Computed values

According to PBE+D3(BJ), a nanosheet of rhombohedral InGaSSe [R3m] (number of layers: 1) has an electron affinity of 4.50 eV.
At the SCAN level, a neutral Li interstitial (Liᵢ) in rhombohedral Sn₂SiC [R3m] (supercell size: 28 atoms) shows a density of states within about 0.4 eV of the Fermi level of 0.230 states/eV per atom.
According to PBE, the (001) surface of Cs2CdF4 [I4/mmm] (7.4 Å film) has an electron affinity of 1.43 eV.
According to r²SCAN+D4, a nanosheet of monoclinic Bi₃SbTe₆ [Cm] (2L) has a calculated band gap of 0.82 eV.
According to MACE-MPA-0 (machine-learned potential), rhombohedral HgInAlO₄(112̄0) [R3m] (6.7 Å thick) has a surface energy of 0.56 J/m².
At the r2SCAN level, BaSrZrRuO6 [Cm] (remark: doubtful: it includes the strain energy of another functional's geometry) shows an energy of mixing from Ba2ZrRuO6 and Sr2ZrRuO6 in the C2/m structure of 6.667 meV/atom.
According to r2SCAN, orthorhombic ZnSnN₂ [Pca2₁] (remark: doubtful: it includes the strain energy of another functional's geometry) has a formation energy of 0.00 eV per atom.
At the HSE06 level, a sheet of Pt4Te3SSe4 (remark: doubtful) shows an ionization energy of 5.45 eV.